DFT results

[PBEsol+DMFT] MnCo₇ (Im3̄m): largest paramagnetic-state d-shell local moment at long times = 3.170 Bohr magnetons, maximum short-time (τ = 0) d-shell moment = 3.419 Bohr magnetons